First-principles data

| compound | theory | ΔZPVE on adsorption [eV] | adsorbate net charge from Bader charge analysis [e] | work-function difference between the surface with and without the adsorbate, one adsorbate per 1.75 nm² [eV] | highest harmonic vibrational frequency of the adsorbate [1/cm] |
|---|---|---|---|---|---|
| Si(CH<sub>3</sub>)<sub>3</sub>(OC(CH<sub>3</sub>)(CHC(CH<sub>3</sub>)(O)))(ads) on Mo(110) | rev-vdW-DF2 | -0.05 | -1.27 | -0.91 | 3037 |